Computed values

Within HSE06, a neutral missing K atom (v_K) in tetragonal Cd₂KRbAs₂ (space group P4mm, #99) (24-atom cell, from the pure elements) (remark: doubtful: it includes the strain energy of another functional's geometry) is found to have a defect formation energy of 1.74 eV.
Within PBEsol, a neutral Y-on-In antisite defect (Y_In) in hexagonal InY₃N₂ (space group P6₃/mmc, #194) (36-atom cell, from the pure elements) is found to have a defect formation energy of 1.41 eV.
A neutral Mo vacancy in B2 WMo (space group Pm-3m) (32-atom cell, W-rich) was studied in MACE-MPA-0 (machine-learned potential), where its defect formation energy equals 3.58 eV.
Within LDA, a neutral Al vacancy (site 1 of 2) in GaAl3N4 (space group P-4m2) (32-atom cell, from the pure elements) (remark: doubtful: it includes the strain energy of another functional's geometry) is found to have a defect formation energy of 9.58 eV.
Within LDA, a neutral missing Ag atom (v_Ag) (next to 4 Te) in tetragonal Ag₅AuTe₈ (space group I-4, #82) (28-atom cell, from the pure elements) (remark: doubtful: it includes the strain energy of another functional's geometry) is found to have a defect formation energy of 0.29 eV.
Within PBEsol, a neutral missing Cl atom (v_Cl) in monoclinic Rb₅H₃Cl₂ (space group C2/m, #12) (30-atom cell, from the pure elements) is found to have a defect formation energy of 4.43 eV.
Within PET-OMat-S (machine-learned potential), a neutral Cs interstitial (Csᵢ) in trigonal CrMgCs₂H₆ (space group P-3m1, #164) (30-atom cell, from the pure elements) (remark: doubtful: a label or description may not fit the structure that was computed) is found to have a defect formation energy of 2.08 eV.
Within TM, a neutral Ga interstitial (Gaᵢ) in tetragonal GaZn₃Cu₄La₂ (space group P-4m2, #115) (30-atom cell, from the pure elements) (remark: doubtful: it includes the strain energy of another functional's geometry) is found to have a defect formation energy of 0.18 eV.